rev-vdW-DF2 predicts that the conversion of surface-bound TiCpCl3 and AlH3 into surface-bound TiCpCl2 and AlH3Cl on aluminum-terminated Al3Ti(110) (remark: this method missed its lab check; only an estimate, as no saddle converged) has an activation barrier from the separately adsorbed reactants of 0.54 eV.